{"compound": "HgCd2Te3", "space_group": "Cmc2_1, No. 36", "method": "HSE06", "computed smallest direct gap [eV]": 1.014}
{"compound": "Ag2PdY3", "space_group": "P4/mmm, No. 123", "method": "LDA", "density of states within about 0.2 eV of the Fermi level [states/eV per atom]": 0.732}
{"compound": "TaScB2", "space_group": "Amm2, No. 38", "method": "PBEsol", "bulk modulus [GPa]": 200}
{"compound": "In3Ga3P4Sb2", "space_group": "P3m1", "system": "+3% shear strain between [11-20] and [1-100]", "method": "PET-OMat-S (machine-learned potential)", "energy relative to the unstrained cell [meV/atom]": 2.135, "shear stress [GPa]": 0.851}